Simulation summary

formula	symmetry	theory	formation energy per atom [eV per atom]	lab value
Zr2Cu2Be15	R-3m	r2SCAN meta-GGA	-0.3	-
rhombohedral cobaltic fluoride	R-3c	HSE06 hybrid DFT	-2.2	formation enthalpy = -193.8 kcal/mol (298 K)
tetragonal LiSr2GaAs2F2	P-4m2	r2SCAN meta-GGA	-2.2	-
Heusler Co2TaGa	-	r2SCAN meta-GGA	-0.4	-
Te	I422	r2SCAN+rVV10	0.2	Te (amorphous): formation enthalpy = 2.7 kcal/mol (298 K, relative to crystalline Te)
cubic gallium bismuth arsenide Ga8BiAs7	F-43m	r2SCAN+rVV10	-0.3	-
cubic Ni-Be-Al compound NiBe4Al	F-43m	r2SCAN meta-GGA	-0.3	-
BaSrMgTeO6	F-43m	r2SCAN meta-GGA	-2.5	-